Simulation summary

We ran ωB97M-V//ωB97X-D3(BJ) on the gas-phase dissociative electron attachment e⁻ + GeCl3(NSi2H6) → GeCl3 + NSi2H6⁻ (remark: not checked against measurements) and found that its thermochemical threshold energy at 0 K is 0.84 eV. We ran ωB97M-V//ωB97X-D3(BJ) on loss of neutral OAc from gas-phase Co(OAc)⁺ to give Co⁺ (remark: not checked against measurements) and found that its dissociation energy at 0 K is 4.05 eV.